## D019 Fe3Ga, -1% strain applied along the [0001] axis
PBEsol results
mean ε_trans: 0.217 %

## V-Mo compound V3Mo2 in R-3m, +3% strain applied along the [11-20] axis
r2SCAN results
mean ε_trans: -1.205 %

## CCr5Ge3 in P6_3/mcm, -2.4% strain applied along the [0001] axis
PBEsol results
mean ε_trans: 0.620 %

## AsGa3PSb in P3m1, -2% strain applied along the [0001] axis
r2SCAN results
mean ε_trans: 0.386 %

## magnesium mercury zinc telluride MgHg2ZnTe4 in P-4m2, -0.5% strain applied along the [001] axis
HSE06 results
mean ε_trans: 0.193 %

## Hg2Mg3SSe4 in R3m, +1.6% strain applied along the [0001] axis
HSE06 results
mean ε_trans: -0.433 %

## Co-Pt-Pd compound Co2PtPd in P4/mmm, -1% strain applied along the [001] axis
PBEsol results
mean ε_trans: 0.312 %

## Bi4Se3Te3 in R3m, +1.6% strain applied along the [11-20] axis
HSE06+D3 results
mean ε_trans: -0.524 %

## AsCsK2O4 in I-42m, +1% strain applied along the [110] axis
HSE06 results
mean ε_trans: -0.447 %

## Fe-Mn-Ni compound FeMn3Ni3 in R3m, +1.6% strain applied along the [0001] axis
r2SCAN results
mean ε_trans: -0.302 %

## C2SiV in P3m1, -1% strain applied along the [11-20] axis
r2SCAN results
mean ε_trans: 0.241 %

## Nb-V compound Nb3V in Cmcm, -3% strain applied along the [001] axis
r2SCAN results
mean ε_trans: 1.218 %